Simulation summary

Task: estimate the r2SCAN ΔSCF on r2SCAN+rVV10 geometries result for a surface Cu atom (bonded to 8 Cu, and to C of the adsorbate; level with the adsorbate-free surface's top heavy atom; one of 4 alike) beside reacted W(CO)6 (split into C5O5W (on Cu) and CO (on Cu)) on bare Cu(100) (coverage 0.99 per nm²) (remark: its lab check passed, but had no case like this; other products may be lower).
Answer: BE(Cu 2p3/2) relative to the Fermi edge with single-line experimental calibration 932.90 eV, ΔE_B(Cu 2p3/2) relative to the substrate line 0.10 eV, initial-state part of BE(Cu 2p3/2) − BE(substrate Cu 2p3/2) 0.00 eV and relaxation contribution to the Cu 2p3/2 chemical shift with respect to the substrate peak 0.10 eV